Computed values

When Al6NiTi in C2, #5 (ε_[100] = -2.4%, uniaxial) is calculated with CHGNet 0.3.0 (machine-learned potential), the uniaxial tensile stress (negative in compression) is -0.917 GPa.